Computed values

Task: estimate the RPBE result for monoclinic magnesium zinc oxide (MgZnO₂) [#8] (Cm-type order, 50% pairs of dissimilar atoms).
Answer: ΔHf -1.98 eV per atom

Q: What does DFT-PBE give for tetragonal Pt-Fe-Co compound PtFeCo [#107]?
A: The ΔHf is -0.08 eV per atom.

Task: estimate the revTPSS result for GaB3P4 [P-43m].
Answer: ΔHf -0.16 eV per atom

Task: estimate the DFT-r2SCAN result for tetragonal magnesium cadmium zinc oxide (Mg₂CdZnO₄) [#123].
Answer: ΔHf -2.06 eV per atom

Task: estimate the DFT-r2SCAN result for tetragonal potassium lanthanum tin oxide (KLaSn₂O₆) [#123].
Answer: ΔHf -2.37 eV per atom

Task: estimate the DFT-r2SCAN result for orthorhombic rubidium lithium sulfide (Rb₅LiS₆) [#38] (remark: doubtful: it includes the strain energy of another functional's geometry).
Answer: ΔHf -1.03 eV per atom

Task: estimate the DFT-PBE result for orthorhombic copper chromium titanium telluride (CuCrTiTe₄) [#46] (remark: doubtful: it includes the strain energy of another functional's geometry).
Answer: ΔHf -0.36 eV per atom

Q: What does PET-OMat-S (machine-learned potential) give for tetragonal yttrium manganese silicide (YMn₂Si₂) [#139]?
A: The ΔHf is -0.66 eV per atom.

Task: estimate the DFT-PBEsol result for monoclinic CrTiCN [#8].
Answer: ΔHf -0.86 eV per atom

Task: estimate the SCAN result for tetragonal lanthanum gold oxide (La₂AuO₄) [#139] (remark: doubtful: it includes the strain energy of another functional's geometry).
Answer: ΔHf -2.79 eV per atom

Task: estimate the DFT-r2SCAN result for rhombohedral Ti₃VC₂N₂ [#160].
Answer: ΔHf -1.37 eV per atom

Q: What does PBE+D3(BJ) give for trigonal MoSTe [#164]?
A: The ΔHf is -0.57 eV per atom.